Ge3SSeTe(010) surface (Cm), 8.0-Å-thick slab; RPBE; computed smallest direct gap 1.150 eV